Computed values

Q: What does r²SCAN give for Ta2NiRh5 (#55)?
A: The Js is 0.032 T and the electron spin polarisation at εF is 11 %.

Task: estimate the r²SCAN result for Au6In (#148).
Answer: CIELAB lightness L* 86, CIE a* 5, CIELAB yellow-blue coordinate b* 15 and chroma in the CIE L*a*b* colour space 16

Q: What does r²SCAN+rVV10 give for SrCa2AgN (#123)?
A: The cell volume per atom is 24.5 Å³ per atom.

Task: estimate the r²SCAN result for MgPd8Sb2 (#71).
Answer: shortest Pd–Sb distance 2.67 Å and shortest Mg–Pd distance 2.72 Å

Q: What does r²SCAN give for Na2SrPuO4 (#10)?
A: The ΔE to next VB (same spin) is 0.14 eV.

Q: What does r²SCAN give for LaSc2Pd4Zn (#166)?
A: The cell volume per atom is 19.5 Å³ per atom.

Task: estimate the r²SCAN result for La2Cu7Al3 (#10).
Answer: real part of the relative permittivity at 633 nm -5.2 and imaginary part of the relative permittivity at 633 nm 12

Q: What does r²SCAN shifted to the HSE06 gap give for Y3ScO6 (#148)?
A: The direct-transition absorption onset at α = 1 × 10⁴ cm⁻¹ is 6.28 eV, the calculated absorption onset relative to the band gap is 0.07 eV, the direct-transition absorption onset at α = 10 × 10⁴ cm⁻¹ is 6.60 eV, the 589 nm absorption coefficient due to k-conserving transitions is 0.00 per μm and the photovoltaic efficiency limit of a 0.5 μm film from direct optical transitions is 0.0 %.